AgAuTeS3 in #14 was studied in DFT (r2SCAN), where its D_calc equals 5.68 g cm⁻³, its formation energy with respect to competing phases equals 60 meV/atom and its atomization energy per atom equals 2.92 eV/atom. LaMnNi4 in #187 was studied in DFT (r2SCAN), where its D_calc equals 8.06 g cm⁻³, its formation energy with respect to competing phases equals 47 meV/atom, its atomization energy per atom equals 4.52 eV/atom and its electronic density of states at the Fermi level N(EF) equals 0.75 per eV per atom. BeCdSi2P4 in #82 was studied in DFT (r2SCAN), where its D_calc equals 3.31 g cm⁻³, its formation energy with respect to competing phases equals 47 meV/atom and its atomization energy per atom equals 3.80 eV/atom. Within r²SCAN+U, Gd2W2O9 in #14 is found to have a D_calc of 8.50 g cm⁻³ and a formation energy with respect to competing phases of -3 meV/atom. Within r²SCAN+rVV10, Cd2ZnTe2Se in Cmc21 is found to have a D_calc of 5.74 g cm⁻³, a formation energy with respect to competing phases of 30 meV/atom and an atomization energy per atom of 2.58 eV/atom. Ca3V4O13 in #15 was studied in DFT (r2SCAN), where its D_calc equals 2.95 g cm⁻³, its formation energy with respect to competing phases equals 38 meV/atom and its atomization energy per atom equals 5.98 eV/atom. TiAuAl2 in #123 was studied in r²SCAN+rVV10, where its D_calc equals 7.95 g cm⁻³, its formation energy with respect to competing phases equals -29 meV/atom, its atomization energy per atom equals 4.59 eV/atom and its electronic density of states at the Fermi level N(EF) equals 0.43 per eV per atom. Zr3SiC2 in #194 was studied in DFT (r2SCAN), where its D_calc equals 5.93 g cm⁻³, its formation energy with respect to competing phases equals 76 meV/atom, its atomization energy per atom equals 7.08 eV/atom and its electronic density of states at the Fermi level N(EF) equals 0.28 per eV per atom. La16MgNi7Ir8O48 in #2 was studied in r²SCAN+U, where its D_calc equals 8.28 g cm⁻³ and its formation energy with respect to competing phases equals 1 meV/atom. Mg6Ni in #2 was studied in DFT (r2SCAN), where its D_calc equals 2.49 g cm⁻³, its formation energy with respect to competing phases equals 31 meV/atom, its atomization energy per atom equals 2.15 eV/atom and its electronic density of states at the Fermi level N(EF) equals 0.30 per eV per atom. ZrTa2C3 in P-3m1 was studied in DFT (r2SCAN), where its D_calc equals 11.59 g cm⁻³, its formation energy with respect to competing phases equals 0 meV/atom, its atomization energy per atom equals 8.24 eV/atom and its electronic density of states at the Fermi level N(EF) equals 0.27 per eV per atom. Within r²SCAN+rVV10, CsRe6Se8I3 in P21/c is found to have a D_calc of 7.37 g cm⁻³, a formation energy with respect to competing phases of 1 meV/atom and an atomization energy per atom of 4.76 eV/atom. Within r²SCAN+D4, Th2CI3 in #60 is found to have a D_calc of 6.59 g cm⁻³ and a formation energy with respect to competing phases of 91 meV/atom. Within DFT (r2SCAN), Hf3Cu2Ge3 in Cmcm is found to have a D_calc of 11.18 g cm⁻³, a formation energy with respect to competing phases of 27 meV/atom, an atomization energy per atom of 5.37 eV/atom and an electronic density of states at the Fermi level N(EF) of 0.43 per eV per atom. Within DFT (r2SCAN), AgHg2AlTe4 in #121 is found to have a D_calc of 6.57 g cm⁻³, a formation energy with respect to competing phases of 3 meV/atom and an atomization energy per atom of 2.37 eV/atom. ScC in I4/mmm was studied in DFT (r2SCAN), where its D_calc equals 3.37 g cm⁻³, its formation energy with respect to competing phases equals 401 meV/atom, its atomization energy per atom equals 6.01 eV/atom and its electronic density of states at the Fermi level N(EF) equals 0.36 per eV per atom. Measurements on ScC (Fm-3m) find a density of 3.59 g/cm³.